DFT results

crystal; symmetry; theory; remark; result
SrScPO; Pmc2₁; LDA; -; hole mass (harmonic mean over directions) 0.424 m_e
BaPdHgIn; R3m; r2SCAN; without LO-TO splitting; highest zone-center phonon frequency 137 cm⁻¹
Sr₅MgS₆; C2/m; r2SCAN; without LO-TO splitting; highest zone-center phonon frequency 266 cm⁻¹
BaPb2V6O18; C2; rMGGAC; doubtful: the run may have ended in a false, metastable or unconverged electronic or spin state; calculated band gap 2.6 eV